We ran ωB97M-V/SMD//B3LYP-D4 with no outer waters on [Sb(C2H3O2)(OH)2(H2O)] in water (seesaw, singlet, ligand bound by 1 carboxyl O; ligand, in any protonation state: acetate) and found that its WBI(Sb–O_carboxyl) is 0.47, its smallest WBI between Sb and coordinated OH⁻ is 0.71, its maximum Sb–OH Wiberg bond index is 0.72 and its antimony–water Wiberg bond order (WBO) is 0.15.